Computed values

Formula & Space group & Case & Method & Density of states within about 0.4 eV of the Fermi level [states/eV per atom] \\
\hline
Zr4CuGa & I422 & neutral Zr-on-Ga antisite, 24-atom cell & DFT-PBEsol & 1.000 \\